{"formula": "(2×1) Si(100) with one chlorine atom chemisorbed on each atom of the surface dimers", "case": "etch step (*Si)2(*SiCl)SiCl + HCl(g) → (*Si)(*SiCl)SiCl2 + *SiH (HCl breaking the Si-Si back bond; biaxially strained by -2%), 1.14 nm² cell", "xc": "RPBE//r²SCAN+rVV10", "remark": "r2SCAN+rVV10 missed its lab check on barriers; a higher saddle may lie on the way; a lower path may exist", "E_act (adsorbed reactants → TS) [eV]": 2.40, "transition-state energy minus the sum of the isolated reactant energies [eV]": 2.47, "backward barrier [eV]": 1.34, "overall reaction barrier, taken as the greatest climb from any state to one after it [eV]": 2.47}
{"formula": "gaseous AlH2Cl", "xc": "PBE0-D3(BJ)", "distance from the central Al to the ligand H atom [Å]": 1.574, "distance from the central Al to the ligand Cl atom [Å]": 2.097, "q_IAO of the central Al [e]": 0.85, "net atomic charge of the central aluminum atom by Bader partitioning [e]": 2.27}
{"formula": "gaseous Ru(OMe)3⁻", "case": "triplet, anion of: trimethoxoruthenium", "xc": "ωB97X-D3(BJ)", "remark": "a ground state's spin is unsure", "zero-point vibrational energy [eV]": 3.336}
{"formula": "amorphous In-Zn oxide (In:Zn = 2:1)", "case": "O atom (bonded to 4 In; 2.44 Å from the defect) at an O vacancy holding two H (charge 0; as two H on metals; the missing O was bonded to 4 In; nearest metals In at 2.1 Å, In at 2.2 Å, In at 2.7 Å, In at 3.0 Å and In at 3.5 Å)", "xc": "HSE06 on r²SCAN geometries", "remark": "such values missed their lab check; a learned potential made the glass; the structure isn't a minimum in HSE06", "electric quadrupole coupling constant C_Q of the O-17 nucleus [MHz]": -2.22}